Mg3LaSc2 (space group P4/mmm)
functional: vdW-DF-cx
average DOS within approximately ±0.2 eV of the Fermi level: 1.131 states/eV per atom

HfTiNbSn (space group P4mm)
functional: DFT (PBEsol)
average DOS within approximately ±0.2 eV of the Fermi level: 0.709 states/eV per atom
average band velocity magnitude at EF: 3.727 10⁵ m/s

Fe₃Al (space group No. 225), -1% biaxial strain in the (111) plane
functional: PBEsol+SOC
average DOS within approximately ±0.2 eV of the Fermi level: 0.907 states/eV per atom
largest on-site spin moment: 2.272 μ_B
maximum magnitude of the site-projected orbital moment: 0.057 μ_B
experiment: unstrained Fe3Al (Fm-3m): ordered moment = 1.46 μB (for Fe, Fe II site, average)

MgSc₂O (space group No. 166)
functional: DFT (r2SCAN)
average DOS within approximately ±0.2 eV of the Fermi level: 0.600 states/eV per atom
average band velocity magnitude at EF: 2.926 10⁵ m/s
polycrystalline shear modulus in the Voigt-Reuss-Hill approximation: 43.00 GPa
E_Hill: 109.7 GPa
second-order elastic constant C11: 180.6 GPa
second-order elastic constant C12: 34.38 GPa

Ge4Si3C (space group R3m)
functional: GFN1-xTB (tight binding)
average DOS within approximately ±0.2 eV of the Fermi level: 0.107 states/eV per atom

Sn3S4Te2 (space group P3m1)
functional: r2SCAN+D3(BJ)
average DOS within approximately ±0.2 eV of the Fermi level: 0.224 states/eV per atom

Ta₃Ni₄ (space group No. 139), +2% uniaxial strain along [100], other dimensions held
functional: DFT (r2SCAN)
average DOS within approximately ±0.2 eV of the Fermi level: 0.472 states/eV per atom
strain energy per atom: 4.856 meV atom⁻¹
σ (uniaxial, tension positive): 5.729 GPa

NiCu₂ (space group No. 164)
functional: DFT (r2SCAN)
average DOS within approximately ±0.2 eV of the Fermi level: 0.574 states/eV per atom
average band velocity magnitude at EF: 4.962 10⁵ m/s

CoPd4Zn (space group P4/mmm), at 12 GPa
functional: hybrid DFT (HSE06)
average DOS within approximately ±0.2 eV of the Fermi level: 0.284 states/eV per atom
spin polarisation near the Fermi level: -29.14 %
largest on-site spin moment: 2.422 μ_B

V₃Zn₂ (space group No. 139), +1.5% uniaxial strain along [110], other dimensions held
functional: DFT (r2SCAN)
average DOS within approximately ±0.2 eV of the Fermi level: 0.657 states/eV per atom
strain energy per atom: 1.809 meV atom⁻¹
σ (uniaxial, tension positive): 2.796 GPa

Nb₈Fe (space group No. 69), at 4 GPa
functional: vdW-DF2
average DOS within approximately ±0.2 eV of the Fermi level: 0.964 states/eV per atom

Ni₂InSn (space group No. 40), at 4 GPa
functional: MS0
average DOS within approximately ±0.2 eV of the Fermi level: 0.463 states/eV per atom

CoSn₂ (space group No. 140)
functional: DFT (LDA)
average DOS within approximately ±0.2 eV of the Fermi level: 0.506 states/eV per atom

Ni2AuZn (space group P4/mmm)
functional: LDA (VWN)
average DOS within approximately ±0.2 eV of the Fermi level: 1.149 states/eV per atom
average band velocity magnitude at EF: 2.458 10⁵ m/s
largest on-site spin moment: 0.000 μ_B

Mo, -2.25% biaxial strain in the (111) plane
functional: r2SCAN-L
average DOS within approximately ±0.2 eV of the Fermi level: 0.612 states/eV per atom
average band velocity magnitude at EF: 8.004 10⁵ m/s
strain energy per atom: 21.43 meV atom⁻¹
average in-plane normal stress (+ tensile, − compressive): -9.300 GPa

Nb3Ge2 (space group P4/mbm)
functional: DFT (PBEsol)
average DOS within approximately ±0.2 eV of the Fermi level: 0.625 states/eV per atom